Calculated properties

When RbCu2Sb2 [C2/m, No. 12] is calculated with DFT (r2SCAN), the enthalpy of formation is -0.22 eV atom⁻¹.

We ran r2SCAN+rVV10 on Fe2Ga2Se5 [P-3m1, No. 164] and found that its V/N is 22.0 Å³/atom.

We ran DFT (r2SCAN) on a (10-11)-oriented surface of ZnSc3N2 [P6_3/mmc, No. 194] and found that its γ_surf is 1.39 J/m².

We ran DFT (r2SCAN) on ScZr2Sb [P4_2/mmc, No. 131] and found that its enthalpy of formation is -0.48 eV atom⁻¹.

When a neutral aluminum monovacancy (V_Al) in Al7C3N3 [P6_3mc, No. 186] (Al-rich) is calculated with DFT (r2SCAN), the defect formation energy is 0.53 eV.

We ran DFT (r2SCAN) on HfReSi [P-62m, No. 189] and found that its enthalpy of formation is -0.84 eV atom⁻¹.

We ran DFT (r2SCAN) on interstitial O in Ti3Al [P63/mmc] and found that its binding energy of an extra oxygen atom to the host lattice is 5.90 eV, its partial atomic volume of a single added O atom is 2.7 Å³ and its change in the cell's net magnetic moment due to a single oxygen interstitial is 0.00 μ_B.

When TlSr8Cu15O16 [C2/m, No. 12] is calculated with a learned potential, harmonic, on a structure that the potential relaxed and DFT didn't, the lowest Γ-point optical phonon frequency from a machine-learned potential (negative if imaginary) is -46 cm^-1, the highest zone-centre mode wavenumber from an ML force field neglecting LO/TO splitting is 674 cm^-1, the lowest phonon frequency at cell-doubling wavevectors from a machine-learning potential (negative if imaginary) is -78 cm^-1, the largest imaginary phonon frequency from a machine-learning potential (given as negative, 0 if none) is -78 cm^-1 and the highest phonon frequency from a machine-learned interatomic potential is 690 cm^-1.

When Pd6AgHg5 [P2/m, No. 10] is calculated with DFT (r2SCAN), the bulk modulus B0 is 131 GPa.

When Fe2Al3 [I4/mmm] is calculated with DFT (r2SCAN), the E_surf for the lowest-energy termination of the most easily formed face is 1.16 J/m² and the electron work function for the energetically most favorable surface orientation and termination is 3.13 eV.

When a (0001)-oriented surface of Mg2TeBr2 [R-3m, No. 166] is calculated with r2SCAN+rVV10, the semilocal EA is 3.23 eV and the ionization potential (semilocal DFT) is 5.20 eV.

We ran hybrid DFT (HSE06) on La8Sc7RhO24 [P-1, No. 2] and found that its enthalpy of formation is -3.51 eV atom⁻¹.